Simulation summary

r²SCAN predicts that sodium lithium uranium sulfide (Na2LiUS4) in P2/m, monoclinic has a mean Bader basin volume (Na) of 9.3 Å³, a mean Bader basin volume (Li) of 3.9 Å³, a mean Bader basin volume (U) of 18.4 Å³ and a mean Bader basin volume (S) of 32.7 Å³.
r²SCAN+rVV10 gives barium palladium telluride (BaPdTe) in I41md, tetragonal an electron density of states mass of 0.28 m_e, an effective density of conduction states at 300 K of 3.7e+18 per cm³, a distance to the next conduction band of 0.74 eV, a hole mass of 0.41 m_e, a hole density of states mass of 2.1 m_e and an effective density of valence states at 300 K of 7.5e+19 per cm³.
r²SCAN+SOC gives the Sc-Mn-Fe compound Sc2Mn3Fe in Cmcm, orthorhombic a bound on the energy product of 35 kJ/m³ and a spin magnetisation of 0.42 T.
r²SCAN predicts that calcium aluminum oxide (Ca2AlO4) in I4/mmm, tetragonal has a magnetisation of 0.15 T and a spin polarisation at Fermi level of -96 %.
r²SCAN shifted to the HSE06 gap gives Li6Zn3(BO3)4 in P-1 an onset of direct absorption at 1 per μm of 6.29 eV, a calculated onset above band gap of 0.68 eV, an onset of direct absorption at 10 per μm of 7.26 eV, a direct absorption at 589 nm of 0.00 per μm and an efficiency of an ideal solar cell 0.5 μm thick by direct absorption of 0.0 %.
r²SCAN gives Ti3AsN in Cmcm, orthorhombic a volume of 13.2 Å³/atom.
r²SCAN+rVV10 gives C5H5BBrNO2 in P21/c, monoclinic a formation energy of -0.47 eV/atom.
r²SCAN gives the Y-Cu-Zn compound Y2CuZn in P4/mmm, tetragonal a colour CIELAB (L*) of 73, a colour CIELAB (a*) of 2, a colour CIELAB (b*) of 5 and a colour CIELAB (C*) of 6.